* MgAu2SiTe4 (I-42m, no. 121): HSE06 (remark: without LO-TO splitting) highest optical phonon frequency at Γ 351 1/cm
* LaAg2 intermetallic (I4/mmm, no. 139): HSE06 (remark: without LO-TO splitting) highest optical phonon frequency at Γ 134 1/cm
* HfRh2Co intermetallic (P4/mmm, no. 123): HSE12 (remark: without LO-TO splitting) highest optical phonon frequency at Γ 233 1/cm
* tetrataenite (NiFe), -3% strain applied along the [100] axis: r²SCAN (remark: without LO-TO splitting) highest optical phonon frequency at Γ 308 1/cm
* Cr2N (chromium nitride) (P6_3/mmc, no. 194): PET-MAD-S 1.6 (machine-learned potential) (remark: without LO-TO splitting) highest optical phonon frequency at Γ 587 1/cm
* ScAgSn2 (P4/mmm): PET-OMAD-S (machine-learned potential) (remark: without LO-TO splitting) highest optical phonon frequency at Γ 225 1/cm
* KRb2VO4 (potassium rubidium vanadium oxide) (I-42m, no. 121), P = 2.5 GPa: r2SCAN+D3(BJ)-ATM (remark: without LO-TO splitting) highest optical phonon frequency at Γ 842 1/cm
* Pb2MgSnTe4 (lead magnesium tin telluride) (R3m, no. 160), under biaxial strain of -2% in the (11-20) plane: CHGNet 0.3.0 (machine-learned potential) (remark: without LO-TO splitting) highest optical phonon frequency at Γ 146 1/cm
* Mn3Ge (P63/mmc): r²SCAN (remark: doubtful; without LO-TO splitting) highest optical phonon frequency at Γ 274 1/cm
* NiPSe (Pmn2_1, no. 31): r²SCAN (remark: without LO-TO splitting) highest optical phonon frequency at Γ 364 1/cm
* MgZn3Te4 (magnesium zinc telluride) (R3m, no. 160): GGA-PBEsol (remark: without LO-TO splitting) highest optical phonon frequency at Γ 281 1/cm
* FeV (Pm-3m), -1% biaxial strain in the (001) plane: PET-OMat-S (machine-learned potential) (remark: without LO-TO splitting) highest optical phonon frequency at Γ 208 1/cm